Simulation summary

crystal  space group  functional  remark  E_f [eV atom⁻¹]
monoclinic C4H6P10  P21/c  PET-OMat-S (machine-learned potential)  doubtful: it includes the strain energy of another functional's geometry  0.28
Mn5Pt  P-62m  vdW-DF-cx  doubtful: it includes the strain energy of another functional's geometry  -0.09